Computed values

* Ca3MgTe4 in P4/mmm: r²SCAN+rVV10 shifted to the HSE06 gap refractive index at long wavelengths 2.52, electronic permittivity 6.33, refractive index at 589 nm 2.73, birefringence at long wavelengths 0.004, birefringence at 589 nm 0.014, onset of direct absorption at 1 per μm 2.64 eV
* NiC4O4·6H2O in P21/c: r²SCAN+U+rVV10 hole mass (along [101]) 1.2 m_e, hole mass (at 25° from c) 9.3 m_e
* C12H19N3O2 in P-1: r²SCAN+rVV10 shifted to the HSE06 gap refractive index at long wavelengths 1.63, electronic permittivity 2.65, refractive index at 589 nm 1.64, birefringence at long wavelengths 0.155, birefringence at 589 nm 0.167, Abbe number 53
* LiMg2AlS4 in Pmn21: r2SCAN field gradient Vzz (Li) 0.035 ×10²¹ V/m², field gradient's asymmetry (Li) 0.31, quadrupole coupling size (Li) 0.034 MHz, highest NQR line (Li) 0.017 MHz, field gradient Vzz (Mg) 0.20 ×10²¹ V/m², field gradient's asymmetry (Mg) 0.75
* PuOs2 in P63/mmc: r2SCAN (remark: metallic, and in good metals electrons carry most of the heat) bulk over shear modulus 5.00, longitudinal sound speed 3.81 km/s, transverse sound speed 1.51 km/s, mean sound speed 1.71 km/s, Debye temperature 195 K, minimum lattice thermal conductivity 0.55 W/(m K)
* Sr10Si6F in I-42m: r2SCAN field gradient Vzz (F) 0.80 ×10²¹ V/m², field gradient's asymmetry (F) 0.00
* YScPdCu in Amm2: r2SCAN quadrupole coupling size (Cu) 19.9 MHz, highest NQR line (Cu) 10.4 MHz
* C30H32N6O2 in P-1: r²SCAN+rVV10 distance to the next valence band 0.09 eV
* CuZn3 in Pmm2: r2SCAN bulk modulus 115 GPa
* ZrTiMnIr in F-43m: r2SCAN nearest neighbours (Ti–Mn) 2.72 Å, nearest neighbours (Zr–Ir) 2.72 Å, nearest neighbours (Zr–Mn) 2.72 Å
* Zr(NH2)2F2 in C2/m: r²SCAN+rVV10 hole mass (along b) 0.36 m_e, hole mass (at 26° from [101]) 3.4 m_e
* Cs3ReO5 in Cmcm: r2SCAN bulk over shear modulus 2.18, longitudinal sound speed 3.02 km/s, transverse sound speed 1.61 km/s, mean sound speed 1.80 km/s, Debye temperature 192 K, minimum lattice thermal conductivity 0.45 W/(m K)
* Sr2CaAg3 in P-3m1: r2SCAN field gradient Vzz (Ca) -0.15 ×10²¹ V/m², field gradient's asymmetry (Ca) 0.00, quadrupole coupling size (Ca) 0.150 MHz, highest NQR line (Ca) 0.032 MHz
* BaCuScSe3 in Cmcm: r2SCAN elastic constant (C11) 114 GPa, elastic constant (C12) 36.5 GPa, elastic constant (C13) 23.9 GPa, elastic constant (C22) 83.4 GPa, elastic constant (C23) 32.0 GPa, elastic constant (C33) 115 GPa
* Hf4Co7Si6 in Im-3m: r2SCAN net magnetic moment 0.05 μB per atom
* Sr2PdZn3Sn4 in P-4m2: r2SCAN electrons per atom (filled shells, Sn 5p) 3.5, band centre from the Fermi level (filled shells, Sn 5p) -2.73 eV
* TiCoZn2 in Pmmn: r2SCAN electrons per atom (filled shells, Ti 3d) 3.2, band centre from the Fermi level (filled shells, Ti 3d) -1.84 eV, electrons per atom (filled shells, Co 3d) 8.0, band centre from the Fermi level (filled shells, Co 3d) -2.02 eV, electrons per atom (filled shells, Zn 3d) 9.9, band centre from the Fermi level (filled shells, Zn 3d) -7.54 eV
* Ba2CaRuO6 in Fm-3m: r2SCAN highest NQR line (O) 0.686 MHz
* ZrSn2F8 in C2/m: r²SCAN+rVV10 mean Bader charge (Zr) 2.90 e, mean Bader charge (Sn) 1.68 e, mean Bader charge (F) -0.78 e
* Fe5Rh in P4/mmm: r2SCAN mean Bader basin volume (Fe) 11.5 Å³, mean Bader basin volume (Rh) 16.1 Å³
* HgNi2S3 in P-3m1: r2SCAN states at Fermi level with spin-orbit coupling 0.18 per eV per atom
* HfSb in Cmcm: r2SCAN unscreened plasma energy of free electrons 2.28 eV, least unscreened plasma energy over polarisations 2.20 eV, lowest plasmon 17.81 eV, sunlight absorbed by an opaque piece 50 %, daylight through a 10 nm film 24 %, width of hyperbolic range 0.00 eV
* Ti3Rh4Ga in Pmma: r2SCAN plasma frequency 3.20 eV, rms Fermi velocity 2.77 ×10⁵ m/s, resistivity times mean free path 14.0 ×10⁻¹⁶ Ω m², lowest plasma frequency 1.99 eV, highest plasma frequency 3.80 eV, resistivity times mean free path along best axis 10.2 ×10⁻¹⁶ Ω m²
* Ti2ReZn in P4/mmm: r2SCAN plasma frequency 3.71 eV, rms Fermi velocity 3.59 ×10⁵ m/s, resistivity times mean free path 13.5 ×10⁻¹⁶ Ω m², lowest plasma frequency 3.60 eV, highest plasma frequency 3.77 eV, resistivity times mean free path along best axis 13.3 ×10⁻¹⁶ Ω m²